{"formula": "Ta₂W₃", "sg": "Fmmm, #69", "xc": "r2SCAN", "volume [Å³ per atom]": 17}